{"compound": "α-Al2O3", "space_group": "R-3c", "system": "F on O's site next to La on Al's site, charge -1, atom: F with 2 Al at 1.81 to 2.03 Å, 4 O at 2.17 to 2.29 Å and 1 La at 2.33 Å, part of the defect", "method": "r2SCAN ΔSCF", "remark": "such values missed their lab check, which had only other elements", "F 1s core-level binding energy shift relative to substitutional F on the O site in charge state +1 [eV]": -3.92, "F 1s initial-state CLS vs. F_O (q = +1) [eV]": -3.70, "final-state component of the F 1s CLS (vs. F_O with q = +1) [eV]": -0.22}
{"compound": "α-cristobalite SiO2(101) surface with 4.9 single silanol groups/nm²", "system": "reaction O-SnBr3* + H2O → O-SnBr2(OH)* + HBr (co-reactant's ligand exchange; following O-H* + SnBr4 → O-SnBr3* + HBr; the grafted Sn is bonded to one O of the surface), simulation cell of area 1.63 nm²", "method": "HSE06-D3(BJ)//r2SCAN+rVV10", "post-reaction slab LUMO (vs. vacuum, any volatile product removed) [eV]": -3.45}
{"compound": "amorphous In-Zn oxide (In:Zn = 2:1)", "system": "In atom (bonded to 5 O; 3.04 Å from the defect) at interstitial H (charge -1; as a hydroxyl; nearest metals Zn at 2.3 Å, Zn at 2.4 Å, Zn at 2.7 Å, In at 2.7 Å and In at 3.0 Å)", "method": "HSE06 on r2SCAN geometries", "remark": "such values missed their lab check, which had only other elements; a learned potential made the glass; it may ionize in a larger cell; metals trap two of the electrons, and in HSE06 such forms are almost never as stable as charge +1", "¹¹⁵In quadrupolar coupling constant C_Q [MHz]": -208}
{"compound": "HfAl2O5 glass", "system": "reaction Hf-O + NH3 → Hf-NH2 + H-O of one molecule with one Hf-O bond, for a single site chosen for its low-energy transition state, bond length 1.95 Å, the Hf under attack bound to 6 O and the departing O to 1 Al and 1 Hf at 161° to that bond", "method": "r2SCAN+rVV10", "remark": "a learned potential made the glass; other bonds change too; includes a lasting rearrangement of the glass", "ZPE correction to the energy of the reactant complex (relative to the isolated molecule and pristine glass) [eV]": 0.14}
{"compound": "MFM capacitor at 0 V (ferroelectric: Pca21 Hf0.5Zr0.5O2 (001), both electrodes: Si-terminated CoSi2 (001))", "system": "8 cation planes thick, ordered alloy, fluorite-type CoSi2 strained to fit the film, abrupt single-domain model, polarization counted from cubic fluorite, with 1/2 O removed and 1/2 F added for each outermost cation at its top interface, polarized toward the top interface, planes counted from the interface that the polarization points away from", "method": "r2SCAN+rVV10", "remark": "not checked against measurements; the electrode is strained by up to 5.1%", "out-of-plane component of the cation–anion relative polar displacement for cation layer 2 [Å]": 0.30, "out-of-plane component of the cation–anion relative polar displacement for cation layer 3 [Å]": 0.30, "out-of-plane component of the cation–anion relative polar displacement for cation layer 4 [Å]": 0.30, "out-of-plane component of the cation–anion relative polar displacement for cation layer 5 [Å]": 0.31, "out-of-plane component of the cation–anion relative polar displacement for cation layer 6 [Å]": 0.32, "out-of-plane component of the cation–anion relative polar displacement for cation layer 7 [Å]": 0.31}
{"compound": "pristine W(110)", "system": "C atom (bonded to 3 H and C; one of 2 alike) of intact adsorbed AlMe2(OiPr), surface concentration Γ = 0.88 nm⁻²", "method": "PBEsol ΔSCF on r2SCAN+rVV10 geometries", "remark": "not checked against measurements; at best metastable, as a reacted form is lower", "core-level C 1s binding-energy shift (relative to C bonded to 3 H and C in gaseous AlMe2(OiPr), after adding the adsorbate-free surface's work function) [eV]": -0.66}
{"compound": "a shorted capacitor of wurtzite Al0.86B0.14N (0001) between N-ended TaN(111) electrodes", "system": "8 cation planes thick, ordered alloy with zigzag chains of the rarer cation, rock-salt TaN strained to fit the film, single domain", "method": "TASK on r2SCAN+rVV10 geometries", "remark": "not checked against measurements; an electrode reconstructed; an interface reacted", "E_z in the film (+z along the out-of-plane polarization) [MV/cm]": 5.3}
{"compound": "beta-Ga2O3", "system": "Cd dopant on a Ga site, charge 0, spin 1/2, on the Ga site with 6 O at a mean 2.00 Å, about C1 symmetry, nucleus: Ga with 4 O at 1.82 to 1.88 Å, 1.88 Å from the atom with the most spin", "method": "DFT-HSE06", "remark": "the isotropic part lacks core polarization", "A_iso(⁶⁹Ga) [MHz]": -60.3, "anisotropic part (A∥ − a_iso)/2 of the ⁶⁹Ga hyperfine interaction [MHz]": 1.51}
{"compound": "ZrHfO4", "space_group": "Pc", "system": "Si–Si defect pair (Si_Hf–Si_Hf), polar orthorhombic phase, Hf and Zr in alternate (001) planes, charge -1, spin 1/2, about C1 symmetry, nucleus: Si with 4 O at 1.66 to 1.70 Å, part of the defect, 3.55 Å from the atom with the most spin", "method": "DFT-HSE06", "remark": "this charge is never the stable one; the isotropic part lacks core polarization", "A_iso(²⁹Si) [MHz]": 0.42, "anisotropic ²⁹Si hyperfine constant b (A∥ = a + 2b) [MHz]": -0.29}
{"compound": "hydroxylated m-HfO2(-111) slab carrying 2.3 terminal OH and 2.3 bridging OH groups per square nanometre", "system": "reaction O-InMe2* + H2O → O-InMe(OH)* + CH4 (co-reactant's ligand exchange; following O-H* + InMe3 → O-InMe2* + CH4; the grafted In is bonded to one O and one OH of the surface), simulation cell of area 1.31 nm²", "method": "transition-state theory on RPBE//r2SCAN+rVV10", "remark": "r2SCAN+rVV10 missed its lab check on barriers; a higher saddle may lie on the way; a lower path may exist; the barrier may be largely the molecule's release from another site", "log10 of the reaction rate per free site (s⁻¹) from the gas phase at 1 Torr and 300 °C": -1.9, "log10 of the reaction rate per free site (s⁻¹) from the gas phase at 1 Torr and 400 °C": -1.4, "base-10 log of the elementary-step rate constant, in s⁻¹, from the adsorbed initial state at 100 °C": -1.6, "base-10 log of the elementary-step rate constant, in s⁻¹, from the adsorbed initial state at 200 °C": 1.4, "base-10 log of the elementary-step rate constant, in s⁻¹, from the adsorbed initial state at 300 °C": 3.3, "base-10 log of the elementary-step rate constant, in s⁻¹, from the adsorbed initial state at 400 °C": 4.6}
{"compound": "gaseous SeHBr", "system": "name: bromohydridoselenium", "method": "binary-encounter-Bethe (BEB) theory on G0W0 levels//ωB97X-D3(BJ)", "remark": "not checked against measurements", "E(σ_max) for electron-impact ionization [eV]": 58}
{"compound": "dissociation of adsorbed SiI3N(C(CH3)(NCH(CH3)2))(CH(CH3)2) into adsorbed iPr-amd and adsorbed SiI3 on Co/Si-terminated CoSi2(110)", "system": "iPr-amd: N,N'-diisopropylacetamidinate", "method": "harmonic transition-state theory on optB88-vdW//rev-vdW-DF2", "remark": "the same calculation in rev-vdW-DF2 missed its lab check on barriers", "log10 of the reverse rate coefficient in s⁻¹ per surface site at 300 °C, for unit coverages of the reacting species": -14.7, "log10 of the fraction of gas-phase collisions with the surface that lead to reaction at 300 °C": -8.0}
{"compound": "rhombohedral TiBaO3", "system": "interstitial Ru", "method": "DFT-HSE06", "remark": "a lower state may be missing; this method missed its lab check on levels", "FWHM at 300 K of the luminescence from hole capture by a centre of charge +2 [eV]": 0.68}
{"compound": "elementary step CH3CH2I* → C2H5* + I* on C6H6-covered Mo(110) with 1.7 preadsorbed C6H6 per nm²", "system": "A = 1.75 nm²", "method": "rev-vdW-DF2", "remark": "this method missed its lab check on clean surfaces' barriers; further bonds break past the saddle", "activation energy (E_a) relative to the adsorbed reactant state [eV]": 0.00, "activation barrier for the back reaction starting from separately adsorbed products [eV]": 2.05}
{"compound": "the aqueous cleavage of the Si-Si bond of Si(OH)-Si across the dimer of a nine-atom cage cut from Si(100) and capped with H (a cluster model of silicon) by F⁻", "system": "3 further explicit waters, etchant at 1 mol/L, associative path", "method": "PBE0-D3(BJ)/SMD//B3LYP-D4", "remark": "this method missed its lab check", "Gibbs free energy of activation ΔG‡ at 25 °C for the greatest climb from the reactants or any previously reached minimum [kJ mol⁻¹]": 46.2, "lg(k/s⁻¹) per bond from Eyring theory at 25 °C and c(etchant) = 1 mol/L": 4.7}
{"compound": "amorphous indium gallium oxide with an atomic In:Ga ratio of 1:5", "system": "O atom (bonded to 3 Ga; 2.96 Å from the defect) at an O vacancy (charge +2; the missing O was bonded to 3 Ga; nearest metals Ga at 1.8 Å, Ga at 2.3 Å, Ga at 2.4 Å, Ga at 2.5 Å and In at 3.5 Å)", "method": "DFT-r2SCAN", "remark": "such values missed their lab check; a learned potential made the glass", "electric quadrupole coupling constant C_Q of the O-17 nucleus [MHz]": 6.05, "electric-field-gradient (EFG) asymmetry η": 0.53}
{"compound": "regular O atom near the interface of SiO2 on Si(110)", "system": "1.0 Å into the amorphous SiO2 from interface 2, total charge +1, reaction: H in a bond of the channel → H on the interface's O", "method": "r2SCAN + harmonic transition-state theory", "remark": "one path at one site in one model; only H's modes are counted; no tunnelling; not checked against measurements", "ratio of forward rate constants for H and D, k_f(H)/k_f(D), at 125 °C": 2.1, "ratio of forward rate constants for H and D, k_f(H)/k_f(D), at 400 °C": 1.7, "k_H/k_D for the reverse reaction at 125 °C": 4.5, "k_H/k_D for the reverse reaction at 400 °C": 2.6}
{"compound": "interstitial H near SiO2 on polar GaN faces", "system": "z = 4.8 Å into the GaN from interface 2, GaN N face (000-1) against SiO2, coordination 1 N (q = +1) and 3 Ga (q = -1)", "method": "DFT-HSE06", "remark": "one site in one model; this method missed its lab check", "isotropic part of the 1H hyperfine tensor at the atom with the largest spin, charge state 0 [MHz]": 1181.5}
{"compound": "a 6-layer stack of WSe2 in AbA BcB CaC AbA CaC BcB stacking", "system": "sites lettered from the bottom, anions in capitals", "method": "rev-vdW-DF2 with spin-orbit coupling", "remark": "not checked against measurements", "VBM weight on layer 6 from the bottom [%]": 3, "E_C − E_vac,top at 0.56 of the Γ→K path [eV]": -4.094, "fraction of the CBM state localized on layer 1 from the bottom [%]": 23, "fraction of the CBM state localized on layer 2 from the bottom [%]": 34, "fraction of the CBM state localized on layer 3 from the bottom [%]": 23, "fraction of the CBM state localized on layer 4 from the bottom [%]": 11}
{"compound": "α-quartz GeO2", "space_group": "P3_121", "system": "vacant Ge site, μ_tot(q = -3) = 1 μB, μ_tot(q = -4) = 0 μB", "method": "DD-r2SCAN", "remark": "one charge is never the lowest (negative U); an unsure charge correction", "configuration coordinate displacement ΔQ for the -3/-4 transition [amu^½ Å]": 10.27, "maximum displacement of any atom between the q = -3 and q = -4 geometries [Å]": 0.80}
{"compound": "AlTiN2", "space_group": "I4_1/amd", "system": "Rh dopant on a N site, alloy with ordered site occupancies", "method": "DFT-r2SCAN", "remark": "not checked against measurements", "Rh impurity formation energy, referenced to bulk Rh and N2 [eV]": 8.19}
{"compound": "V_O–2F complex near the interface of SiO2 on the polar Al0.25Ga0.75N faces", "system": "d = 1.0 Å into a-SiO2 from the metal-polar (0001) Al0.25Ga0.75N interface (#1)", "method": "DFT-HSE06", "remark": "one site in one model; one charge is only metastable; this method missed its lab check", "defect transition level (+1/0) above E_V of Al0.25Ga0.75N [eV]": -0.72}
{"compound": "monoclinic ZrO2", "space_group": "P2_1/c", "system": "As dopant on an O site, O_3c site, defect charge +5, As relaxed to an interstitial-like position next to the vacated site, without scattering by free carriers, averaged over x, y and z", "method": "HSE06 (partly with r2SCAN force constants) + T-matrix and Boltzmann transport", "remark": "the same calculation in r2SCAN missed its lab check on dopants that give free carriers; the defect's scattering is probably a little low; the host's anharmonic force constants fit less well than usual", "number density of defects degrading the 300 K lattice thermal conductivity by 10% [per cm³]": 1.7e+19, "number density of defects degrading the 300 K lattice thermal conductivity by 50% [per cm³]": 2.8e+20}
{"compound": "amorphous phase of Ti60Al15N25", "system": "melt-quench model, fixed atomic positions", "method": "PBEsol + Kubo-Greenwood", "remark": "the same calculation in r2SCAN missed its lab check on glasses; a learned potential made the glass", "residual electrical resistivity [μΩ-cm]": 208}